Task: estimate the PBEsol result for the protactinium ruthenium platinum phosphide Pa3RuPt2P3 (P-6m2, No. 187).
Answer: mean atomic volume 18 Å³ per atom

Task: estimate the r²SCAN+rVV10 result for the potassium telluride K2Te5 (Cmcm, No. 63).
Answer: calculated density 4.63 g/cm³ and energy of cohesion 2.67 eV per atom